Calculated properties

AlB4N5 (R3m) (-2% isotropic strain within the (10-10) plane) was studied in GFN1-xTB (tight binding), where its strain energy per atom equals 12.68 meV per atom and its average in-plane stress (tensile positive) equals -15.15 GPa. the potassium lithium tantalum oxide KLiTa2O6 (R3) (-0.75% isotropic strain within the (0001) plane) was studied in HSE06 hybrid DFT, where its calculated energy band gap equals 4.42 eV. TiSi2TaC4 (P3m1) (-1.5% uniaxial strain along [0001]) was studied in MACE-MPA-0 (machine-learned potential), where its V/N equals 12.0 Å³ per atom. Ca2CoSn2O7 (P-421m) was studied in PBE+U, where its enthalpy of formation equals -2.23 eV/atom.